Crystal  Symmetry  Case  Theory  Remark  Result
SiTi  Pnma  Nb impurity, rich limits from the elemental reference phases or the onset of spontaneous vacancy formation, neglecting secondary compound phases  PBEsol on r2SCAN geometries  the same calculation in r2SCAN missed its lab check  equilibrium activation energy Q for diffusion via Ti vacancies in the Ti-rich limit, measured from its lowest-energy site 7.22 eV; activation energy for Ti-vacancy-mediated diffusion at equilibrium under Si-rich conditions, referenced to the most stable site 5.51 eV
Si₂Ti  Cmcm  Pt impurity, rich limits from the elemental reference phases or the onset of spontaneous vacancy formation, neglecting secondary compound phases  RPBE on r2SCAN geometries  the same calculation in r2SCAN missed its lab check  equilibrium activation energy Q for diffusion via Ti vacancies in the Ti-rich limit, measured from its lowest-energy site 9.69 eV; activation energy for Si-vacancy-mediated diffusion at equilibrium under Ti-rich conditions, referenced to the most stable site 1.46 eV; activation energy for Ti-vacancy-mediated diffusion at equilibrium under Si-rich conditions, referenced to the most stable site 6.24 eV; equilibrium activation energy Q for diffusion via Si vacancies in the Si-rich limit, measured from its lowest-energy site 2.15 eV